DFT results

1. La3Bi2Se, (10-10) slab, ~12 Å thick, indexed on the ordered crystal's axes, outermost Bi replaced by Mo: GGA-PBEsol mean distance to the nearest neighbour 2.932 Å, height between the outermost atoms 9.691 Å, distance from a replaced site to the nearest atom of the rest of the film 2.483 Å
2. monoclinic ZrNbSe4 (P2/m, No. 10), 2D sheet, 2-layer stack: r²SCAN+D3(BJ) mean distance to the nearest neighbour 2.624 Å, height between the outermost atoms 9.446 Å, mean spacing of the layers 6.193 Å
3. rhombohedral Mg2Zn3Se2Te3(11-20) surface (R3m, No. 160), t_film = 6.4 Å: HSE mean distance to the nearest neighbour 2.550 Å, distance between the film's outermost nuclei 4.980 Å, shortest distance between two atoms 2.415 Å
4. trigonal Zr2Ni3CuGa2(11-20) surface (P3m1, No. 156), t_film = 10.2 Å: r²SCAN mean distance to the nearest neighbour 2.472 Å, distance between the film's outermost nuclei 8.334 Å, shortest distance between two atoms 2.365 Å
5. trigonal SrNiTeO6(11-20) surface (P312, No. 149), t_film = 5.0 Å: HSE mean distance to the nearest neighbour 1.894 Å, distance between the film's outermost nuclei 4.304 Å, shortest distance between two atoms 1.764 Å
6. Co3NiCu3 (R3m), (11-20) surface, 3.7 Å film: r²SCAN mean distance to the nearest neighbour 2.340 Å, distance between the film's outermost nuclei 2.443 Å, shortest distance between two atoms 2.131 Å
7. Ti2NbSb (P4/mmm), (110) surface, 9.7 Å film: r²SCAN mean distance to the nearest neighbour 2.767 Å, distance between the film's outermost nuclei 8.143 Å, shortest distance between two atoms 2.716 Å
8. Pt2Ni8Ga (C2/m), (110) surface, 10.4 Å film: r²SCAN mean distance to the nearest neighbour 2.436 Å, distance between the film's outermost nuclei 9.681 Å, shortest distance between two atoms 2.324 Å
9. Mg2GeO4 (Pbam), (010) surface, 4.5 Å film: HSE mean distance to the nearest neighbour 1.881 Å, distance between the film's outermost nuclei 3.173 Å, shortest distance between two atoms 1.850 Å
10. tetragonal Fe4Co3Pd(100) surface (I4/mmm, No. 139), t_film = 5.8 Å: GGA-PBEsol mean distance to the nearest neighbour 2.392 Å, distance between the film's outermost nuclei 4.161 Å, shortest distance between two atoms 2.304 Å
11. Mg4ZnSn3 (P4/mmm), (110) surface, 4.5 Å film: r²SCAN mean distance to the nearest neighbour 2.932 Å, distance between the film's outermost nuclei 2.637 Å, shortest distance between two atoms 2.691 Å
12. tetragonal ScHf2Si2(100) surface (P4/mbm, No. 127), t_film = 10.5 Å: r²SCAN mean distance to the nearest neighbour 2.595 Å, distance between the film's outermost nuclei 9.117 Å, shortest distance between two atoms 2.380 Å